Q: What does ωB97M-V/SMD//B3LYP-D4 with no outer waters give for the uncharged aqueous species [As(C6H4O2)(OH)] (trigonal pyramidal, singlet, ligand bound by 2 phenolic O; ligand, in any protonation state: catecholate)?
A: The Wiberg bond order from As to the ligand's phenolic O is 0.73 and the Wiberg bond order from As to hydroxide is 0.82.